[HSEsol] L12 TiPd3 (space group Pm-3m, no. 221), (111) plane strained biaxially by -3%: density of states within about 0.2 eV of the Fermi energy = 0.266 states/eV per atom, mean Fermi speed = 3.777 10⁵ m/s
[MACE-MPA-0 (machine-learned potential)] Hf2GeSiO8 (space group P2/m, no. 10): lowest Γ-point phonon frequency excluding acoustic modes (imaginary reported as negative) = 98.78 cm-1
[DFT (PBEsol)] calcium sulfite (space group P2_1/c, no. 14) (remark: doubtful): m_e* = 1.32 mₑ
[r2SCAN+D4] CH6N4O4 (space group P2_1/c, no. 14), at p = 8 GPa: calculated energy gap = 2.0 eV